First-principles data

When interstitial oxygen near the interface between amorphous HfO2 and the underlying amorphous Al2O3 (1.7 Å deep in the a-Al2O3 layer measured from interface 1, with bonds to 2 Al and 1 Hf when charged +2, and to 3 Al when charged -2) is calculated with HSE06 hybrid DFT (remark: one site in one model; a metastable level; includes a wider rearrangement of the stack; its depth differs with its charge; this method missed its lab check), the -1/-2 trap level above the valence band edge of amorphous HfO2 is 1.66 eV, the thermodynamic transition level (-1/-2), energy below the conduction band minimum of amorphous HfO2 is 3.89 eV, the -1/-2 trap level above the valence band edge of amorphous Al2O3 is 1.75 eV and the thermodynamic transition level (-1/-2), energy below the conduction band minimum of amorphous Al2O3 is 3.69 eV.
When an O vacancy with Mg in place of Hf beside it near the interface of amorphous HfO2 on amorphous SiO2 (at a depth of 0.3 Å in amorphous HfO2 from interface 1) is calculated with HISS (remark: one site in one model; a metastable level in HSE06; the glass itself may hold the carrier; the same calculation in HSE06 missed its lab check), the 0/-1 trap level above the valence band edge of amorphous HfO2 is 5.95 eV.